HSE06 on r2SCAN geometries run on AlAs (No. 216), Al-site Mn at a perfect 60° dislocation with Al core, Burgers vector 1/2⟨110⟩, line along ⟨110⟩, glide plane (111), core structure: glide set, with a 5/7 ring and a single period, one defect per 16.1 Å of line (remark: not checked against measurements) finished: lowest-formation-energy charge state in the dislocation core, EF at midgap = -1 e, most stable charge state in the bulk with the Fermi level at mid-gap = -1 e, charge transition level ε(+1/0) in the bulk, relative to the VBM = 0.03 eV, charge transition level ε(0/-1) in the bulk, relative to the VBM = 0.34 eV
HSE06 on r2SCAN geometries run on SiC (No. 216), interstitial Li at the Si-core 90° Lomer dislocation, Burgers vector 1/2⟨110⟩, line along ⟨110⟩, glide plane (001), core structure: 5/7 ring, one defect per 12.3 Å of line (remark: not checked against measurements; the crystal between the cell's cores is strongly sheared) finished: lowest-formation-energy charge state in the dislocation core, EF at midgap = 1 e, most stable charge state in the bulk with the Fermi level at mid-gap = 1 e
HSE06 on r2SCAN geometries run on AlN (P63mc), In on Al's site at the perfect basal screw dislocation, Burgers vector 1/3⟨11-20⟩, line along ⟨11-20⟩, core structure: shuffle set, in the middle of a six-membered ring, one defect per 12.4 Å of line (remark: not checked against measurements) finished: lowest-formation-energy charge state in the dislocation core, EF at midgap = 0.00 e, most stable charge state in the bulk with the Fermi level at mid-gap = 0.00 e, charge transition level ε(+1/0) at the dislocation core, relative to the bulk VBM = 0.30 eV, charge transition level ε(0/-2) at the dislocation core, relative to the bulk VBM = 4.70 eV
HSE06 on r2SCAN geometries run on GaAs (No. 216), substitutional P on the As site at the Ga core of the Lomer edge dislocation, Burgers vector 1/2⟨110⟩, line along ⟨110⟩, glide plane (001), core structure: 5/7 ring, one defect per 16.0 Å of line (remark: not checked against measurements; the crystal between the cell's cores is strongly sheared) finished: equilibrium charge state q at the dislocation core for EF = E_VBM + 47% of Eg = 0.00 e, most stable charge state in the bulk with the Fermi level 47% of the way up the gap = 0.00 e
r2SCAN+rVV10 on r2SCAN geometries run on interstitial Ta in a-SiCN:H with 39 at.% H, EF = (E_VBM + E_CBM)/2 (remark: not checked against measurements; the glass is a bond-switching model; no lower charge was tried) finished: energetically favoured charge state = 0.00 e
HSE06 on r2SCAN geometries run on an extra Ti atom in amorphous AlN, Fermi level at mid-gap (remark: not checked against measurements; a learned potential made the glass; an electronic state is unsure) finished: energetically favoured charge state = 1 e
DD-PBE0 on r2SCAN geometries run on an extra Ni atom in amorphous SiO2 with one OH group to six Si, Fermi level at mid-gap (remark: not checked against measurements; the glass is a bond-switching model) finished: energetically favoured charge state = 1 e
r2SCAN meta-GGA run on an extra Sn atom in silicon-rich hydrogenated amorphous silicon nitride (SiN:H) with 13% H, Fermi level at mid-gap (remark: not checked against measurements; the glass is a bond-switching model; no lower charge was tried) finished: energetically favoured charge state = 0.00 e
DD-PBE0 on r2SCAN geometries run on interstitial Ge in amorphous In2O3, EF = (E_VBM + E_CBM)/2 (remark: not checked against measurements; a learned potential made the glass; the cell was lower at charge +3, which isn't counted) finished: energetically favoured charge state = 4 e
DD-PBE0 on r2SCAN geometries run on interstitial Ag in amorphous Al3O3N, EF = (E_VBM + E_CBM)/2 (remark: not checked against measurements; a learned potential made the glass) finished: energetically favoured charge state = 1 e
DD-PBE0 on r2SCAN geometries run on interstitial Ni in amorphous SnO2, EF = (E_VBM + E_CBM)/2 (remark: not checked against measurements; a learned potential made the glass) finished: energetically favoured charge state = 3 e
r2SCAN+rVV10 on r2SCAN geometries run on an extra Zn atom in amorphous Ta3N5, Fermi level at mid-gap (remark: not checked against measurements; a learned potential made the glass) finished: energetically favoured charge state = 2 e
r2SCAN+rVV10 on r2SCAN geometries run on interstitial Al in amorphous GeSe, EF = (E_VBM + E_CBM)/2 (remark: not checked against measurements; a learned potential made the glass) finished: energetically favoured charge state = 1 e
HSE06 on r2SCAN geometries run on GaN (No. 186), P_N at an a-type edge threading dislocation, Burgers vector 1/3⟨11-20⟩, line along [0001], glide plane (1-100), core structure: 8 ring, one defect per 10.4 Å of line (remark: not checked against measurements) finished: lowest-formation-energy charge state in the dislocation core, EF at midgap = 0.00 e, most stable charge state in the bulk with the Fermi level at mid-gap = 0.00 e, charge transition level ε(+2/0) at the dislocation core, relative to the bulk VBM = 1.36 eV, charge transition level ε(0/-2) at the dislocation core, relative to the bulk VBM = 2.56 eV, charge transition level ε(+1/0) in the bulk, relative to the VBM = 0.04 eV
DD-PBE0 on r2SCAN geometries run on interstitial Y in amorphous HfO2, EF = (E_VBM + E_CBM)/2 (remark: not checked against measurements; a learned potential made the glass) finished: energetically favoured charge state = 3 e
r2SCAN meta-GGA run on Y_i in a-SiBCN:H (8% H), EF = (E_VBM + E_CBM)/2 (remark: not checked against measurements; the glass is a bond-switching model; the cell was lower at charge 0, which isn't counted; the guest binds to a flaw of the glass in some cells) finished: energetically favoured charge state = 1 e